Within rev-vdW-DF2, the reaction AlH(CH3)* → AlH* + CH3* on Al-terminated NiAl(100) (remark: this method missed its lab check) is found to have an activation energy from the adsorbed reactant of 0.72 eV. CH3N(ads) → CH2N(ads) + H(ads) on RuAl(110) with mixed Al/Ru termination was studied in optB88-vdW//rev-vdW-DF2 (remark: the same calculation in rev-vdW-DF2 missed its lab check), where its activation energy from the adsorbed reactant equals 0.40 eV. Within optB88-vdW//rev-vdW-DF2, the elementary step cyclo[C(CH2CH3)CH2CH2CH2CH]* → cyclo[C(CH2CH3)CH2CH2CHCH]* + H* on the Co/Si-terminated CoSi2(110) surface (remark: the same calculation in rev-vdW-DF2 missed its lab check) is found to have an activation energy from the adsorbed reactant of 0.91 eV and a saddle-point energy with respect to the gaseous reactant of -0.40 eV. H loss from hfac* to give CF3C(O)CC(CF3)O* and H* on the (100) surface of rhodium (hfac: hexafluoroacetylacetonate) was studied in rev-vdW-DF2 (remark: this method missed its lab check), where its activation energy from the adsorbed reactant equals 0.57 eV. Within rev-vdW-DF2, the reaction Mo(PhEt)2* → Mo(PhEt)* + PhEt* on Mo(321) precovered with 5.4 CO per nm² (1.67 nm² cell, PhEt: ethylbenzene) (remark: this method missed its lab check on clean surfaces' barriers; an adsorbate's ring lies on the surface, and has nearly left its metal) is found to have an activation energy from the adsorbed reactant of 0.40 eV. the reaction Ru(chd)(CO)* → Ru(chd)* + CO* on Ru(10-11) (chd: 1,3-cyclohexadiene) was studied in rev-vdW-DF2 (remark: this method missed its lab check; an adsorbate's ring lies on the surface, and has nearly left its metal; the barrier may be far too high, as the path may not begin at the reactant's lowest pose), where its activation energy from the adsorbed reactant equals 0.57 eV. Within optB88-vdW//rev-vdW-DF2, the reaction Ir(MeCp)(cod)* → Ir(MeCp)* + cod* on Ir(111) precovered with 5.6 CO per nm² (1.61 nm² cell, cod: 1,5-cyclooctadiene) (remark: the same calculation in rev-vdW-DF2 missed its lab check on clean surfaces' barriers; a lower path, on which other bonds change too, may exist; DFT didn't follow the whole path) is found to have an activation energy from the adsorbed reactant of 1.90 eV and a saddle-point energy with respect to the gaseous reactant of 0.55 eV. Cu(CH3CH(CH2)CH3)* -> Cu* + CH3CH(CH2)CH3* on θ-CuAl2(101), Al/Cu terminated was studied in RPBE//rev-vdW-DF2 (remark: a bond is so stretched that an adsorbate may be little more than its pieces; the surface itself rearranges; only an estimate, as no saddle converged; the top lies below the separated reactants or products), where its activation energy from the adsorbed reactant equals -0.15 eV.